[HSE06] interstitial H atom near the interface of a SiO2 layer on Si(110), 0.1 Å into Si from interface 2, 2 Si bonds at q = +1, 1 Si bonds at q = -1 (remark: one site in one model; shallow levels aren't counted; its depth differs with its charge): most stable defect charge state with the Fermi energy at the top of the silicon valence band = 1 e, stable charge state at the Si CBM = -1 e